At the r2SCAN+SOC level, Y5Ag (space group P4/mmm) shows a density of states within about 0.4 eV of the Fermi level of 1.445 states/eV per atom. At the DFT (r2SCAN) level, the (010) face of YNb2O6 (space group C2/m, #12) (7.6 Å thin film) shows a density of states within about 0.2 eV of the Fermi level of 0.193 states/eV per atom. At the DFT (r2SCAN) level, a tin-on-boron substitution in wurtzite BP (2.78% Sn doping) shows a lattice constant a of 3.221 Å, a lattice constant c of 5.330 Å, a mean distance from the doped site to its 4 nearest neighbours of 2.334 Å and a change in volume per atom of 2.576 %. At the vdW-DF-cx level, ZnGa2O4 spinel shows a calculated widest gap near the Fermi level of 2.642 eV and a calculated gap between filled and empty levels of 2.642 eV. At the SevenNet-0 (machine-learned potential) level, GaBN2 (space group P3m1, #156) shows a volume of 9 Å³/atom. According to DFT (PBEsol), the (10-10) face of Mo2CoNi2Si4 (space group P-3m1, #164) (13.0 Å thin film) has a surface energy of 2.0 J/m2. At the HISS level, the (101) face of beta-Ag2CdI4 (space group I-42m, #121) (17.0 Å thin film) shows a calculated smallest direct gap of 3.597 eV. At the r2SCAN+rVV10 level, a neutral zinc monovacancy (next to 10 Zn) in YNiZn11 (space group P-1, #2) (cell size N_atoms = 26) shows a density of states within about 0.4 eV of the Fermi level of 0.388 states/eV per atom. At the hybrid DFT (HSE06) level, La2PdAs (space group Cmcm) shows a calculated band gap of 0.0 eV. According to HSE06+D3, PH4Br (space group P4/nmm) has a volume of 13 Å³/atom. At the DFT (PBEsol) level, a hafnium-on-molybdenum substitution in MoAl5 (space group P6322, #182) (site fraction 1/8) shows a density of states within about 0.4 eV of the Fermi level of 0.249 states/eV per atom. According to hybrid DFT (HSE06), B5P2AsSb2 (space group C2) (remark: doubtful: it includes the strain energy of another functional's geometry) has an energy of formation of 0.0 eV/atom. According to BLYP, an iodine-on-bromine substitution (2-fold site) in Rb2NaScBr6 (space group I4/m, #87) (site fraction 1/30) has a calculated widest gap near the Fermi level of 2.988 eV and a calculated gap between filled and empty levels of 2.988 eV. At the DFT (r2SCAN) level, Y5Sc4In4 (space group I4/m) shows a volume of 27 Å³/atom. According to DFT (r2SCAN), the (010) face of PtNi2Ag3O6 (space group C2/m, #12) (4.5 Å thin film) has a work function of 5.2 eV. At the hybrid DFT (HSE06) level, Ba2SrTi2O7 (space group Cmmm) shows an energy of mixing from Sr3Ti2O7 and Ba3Ti2O7 in the I4/mmm structure of 8.703 meV/atom. At the DFT (r2SCAN) level, BaSr5Pd4Cd4 (space group C2) shows a volume of 30 Å³/atom. According to HISS, Ta substituting for Zr in Zr2PdAl3 (space group R-3m) (1 in 8) has a density of states within about 0.4 eV of the Fermi level of 0.569 states/eV per atom. At the hybrid DFT (HSE06) level, ordered PbS0.5Te0.5 (space group R3m, #160) shows a calculated smallest direct gap of 1.934 eV. At the BEEF-vdW level, ScBiRu2O6 (space group R3) (remark: doubtful: the average over energy may be far from the value at the Fermi level itself, and can even change the other way) shows a density of states within about 0.4 eV of the Fermi level of 0.692 states/eV per atom. According to PBEsol+D3(BJ), La3AgO6 (space group P2/m) has a calculated band gap of 1.1 eV. According to DFT (r2SCAN), MgCu2SiS2TeSe (space group Cm) has a mean electron mass of 0.27 m_e. At the DFT (PBEsol) level, the (010) face of CdHg2SeTe2 (space group Cmc21, #36) (3.9 Å thin film) shows an ionization energy of 5.2 eV. According to hybrid DFT (HSE06), the (100) face of TaIrO4 (space group C2/m, #12) (5.9 Å thin film) has a calculated smallest direct gap of 2.770 eV. At the DFT (LDA) level, Fe substituting for Ir (site 1 of 2) in Sc2Ir3Rh3B4 (space group P2/m) (1 in 6) (remark: doubtful: it includes the strain energy of another functional's geometry) shows a substitution energy of 0.2 eV. According to MACE-MPA-0 (machine-learned potential), a neutral aluminum monovacancy (next to 11 Al and 1 Ni) in NiAl8 (space group I4/mmm, #139) (nickel-rich, 27 atoms/cell) has a defect formation energy of 0.4 eV. At the DFT (r2SCAN) level, a nitrogen-on-carbon substitution (site 5 of 6) in HfTa2Nb3C6 (space group P3m1, #156) (site fraction 1/24) (remark: doubtful) shows a substitution energy of -1.0 eV. According to DFT (r2SCAN), the (001) face of Co4Ni (space group Immm, #71) (18.3 Å thin film) has a density of states within about 0.2 eV of the Fermi level of 0.888 states/eV per atom, a spin polarisation near the Fermi level of -71.33 % and a largest spin moment on one atom of 1.978 μB. At the DFT (PBEsol) level, a neutral platinum monovacancy (site 5 of 7) in Pt11Al5 (space group P2/m, #10) (cell size N_atoms = 32) shows a density of states within about 0.4 eV of the Fermi level of 0.375 states/eV per atom. At the LAK level, ZrPd9Sb2 (space group P4/mmm) shows a density of states within about 0.4 eV of the Fermi level of 0.436 states/eV per atom. According to DFT (r2SCAN), the (100) face of GaAl2BN4 (space group I-4, #82) (10.6 Å thin film) (remark: doubtful: a missing or small moment may come from starting with too little spin, or none) has an electron affinity of 5.9 eV. At the r2SCAN+D3(BJ) level, the (11-20) face of Mg2YPd4Al (space group R-3m, #166) (11.3 Å thin film) shows a density of states within about 0.2 eV of the Fermi level of 0.456 states/eV per atom.